Experiment gives PbSe (clausthalite, cubic, Fm-3m) a density of 8.1 g/cm³ (single crystal).
Q: What does rev-vdW-DF2 give for CsCl-type PbSe?
A: The a-axis lattice constant is 3.750 angstrom, the D_calc is 9.014 g/cm³, the mean distance to the closest neighbouring atom is 3.247 angstrom and the shortest distance between lead and a neighbouring atom is 3.247 angstrom.

Q: What does r²SCAN+rVV10 give for NbSnS3Se [P3m1, No. 156] (remark: doubtful: it includes the strain energy of another functional's geometry)?
A: The ΔEf is -0.8 eV atom⁻¹.

Q: What does PET-OMat-S+D3(BJ) (machine-learned potential) give for ordered In0.75Ga0.25Se [P3m1, No. 156] (remark: without LO-TO splitting)?
A: The top zone-centre optical mode is 253 cm^-1.

Task: estimate the SevenNet-l3i5 (machine-learned potential) result for CePbAl2O6 [R32, No. 155] ((0001) biaxial strain, ε = -1.2%).
Answer: strain energy 4.013 meV per atom and mean in-plane stress σ∥ (positive = tensile) -4.911 GPa

Q: What does MS2 give for GeHfO3 [Amm2, No. 38] (fixed GeTiO3 cell)?
A: The theoretical bandgap is 2.5 eV.

Task: estimate the PET-OMat-S (machine-learned potential) result for Ti2SiPb [P-6m2, No. 187] ((0001) biaxial strain, ε = -1%).
Answer: atomic volume 20 Å³ per atom

Task: estimate the r2SCAN result for perovskite SrTaNO2 [I4/mcm, No. 140] ((100) biaxial strain, ε = +4.5%).
Answer: electron effective mass m* 0.39 mₑ

Task: estimate the PET-OMat-S (machine-learned potential) result for Zr3Si3C4Ge2 [P3m1, No. 156] (remark: doubtful: it includes the strain energy of another functional's geometry).
Answer: ΔEf 0.0 eV atom⁻¹

Q: What does PET-OMat-S (machine-learned potential) give for PbNi3S4 [Pmmm, No. 47]?
A: The atomic volume is 19 Å³ per atom.

Q: What does TPSS give for KMnI3 [P6_3/mmc, No. 194]?
A: The net magnetic moment μ is 0.0 μB per atom.

Q: What does MACE-MPA-0 (machine-learned potential) give for YScSi2O7 [C2/m, No. 12] (C2 ordering, 67% unlike pairs)?
A: The atomic volume is 13 Å³ per atom.

Q: What does PBEsol give for HfN [Fm-3m, No. 225] (at 9 GPa) (remark: without LO-TO splitting)?
A: The top zone-centre optical mode is 532 cm^-1.